{"formula": "orthorhombic Sc5Ga2Te", "sg": "Fmmm, no. 69", "case": "neutral Ga-site vacancy, supercell of 32 atoms", "xc": "r²SCAN", "near-Fermi-level density of states (DOS, window half-width ≈ 0.4 eV) [states/eV per atom]": 1.074}
{"formula": "HfNb2TiO8", "sg": "Pm", "case": "neutral Nb vacancy (site 2 of 2), 24-atom cell", "xc": "SOGGA", "near-Fermi-level density of states (DOS, window half-width ≈ 0.4 eV) [states/eV per atom]": 0.630}
{"formula": "tetragonal Ta3Pd2", "sg": "I4/mmm, no. 139", "case": "Au atom occupying a Pd lattice site, with 25% gold", "xc": "r²SCAN+SOC", "near-Fermi-level density of states (DOS, window half-width ≈ 0.4 eV) [states/eV per atom]": 0.679}
{"formula": "tetragonal La5Ag2Sn", "sg": "I4/mcm, no. 140", "xc": "mTASK", "near-Fermi-level density of states (DOS, window half-width ≈ 0.4 eV) [states/eV per atom]": 0.909}